Task: estimate the rev-vdW-DF2 result for solid Ir(C5Me5)(C6H6) (molecular crystal, space group P-1, 4 formula units per primitive cell).
Answer: average iridium–carbon bond length 2.199 Å, shortest C···H contact between neighbouring molecules 2.68 Å, shortest nonbonded H...H distance between molecules 2.11 Å, shortest nonbonded C...C distance between molecules 3.43 Å and shortest Ir···C contact between neighbouring molecules 4.37 Å

Q: What does rev-vdW-DF2 give for solid Ir(cod)(C5H5) (hypothetical molecular crystal built by substitution into the Co analogue's structure, P21/c, 4 f.u. per primitive cell)?
A: The average iridium–carbon bond length is 2.200 Å, the shortest C···H contact between neighbouring molecules is 2.58 Å, the shortest nonbonded H...H distance between molecules is 2.15 Å, the shortest nonbonded C...C distance between molecules is 3.53 Å and the shortest Ir···C contact between neighbouring molecules is 4.12 Å.

Q: What does rev-vdW-DF2 give for solid Ir(C8H8)(C5H5) (C8H8 has SMILES C1=CC=CC=CC=C1) (hypothetical molecular crystal built by substitution into the Co analogue's structure, P21/c, 4 f.u. per primitive cell)?
A: The average iridium–carbon bond length is 2.200 Å, the shortest C···H contact between neighbouring molecules is 2.60 Å, the shortest nonbonded H...H distance between molecules is 2.13 Å, the shortest nonbonded C...C distance between molecules is 3.50 Å and the shortest Ir···C contact between neighbouring molecules is 4.07 Å.